First-principles data

Q: What does r2SCAN meta-GGA give for YMg(CN2)N (R3m)?
A: The compression modulus is 118 GPa.

Task: estimate the r2SCAN+rVV10 result for Li$_{4}$BaSe$_{3}$ (R$\bar{3}$m).
Answer: compression modulus 36 GPa

Q: What does r2SCAN meta-GGA give for Y$_{4}$C$_{3}$ (I$\bar{4}$3d)?
A: The compression modulus is 82 GPa.

Task: estimate the r2SCAN meta-GGA result for NiFe$_{2}$AlTe$_{2}$ (P6$_{3}$/mmc).
Answer: compression modulus 36 GPa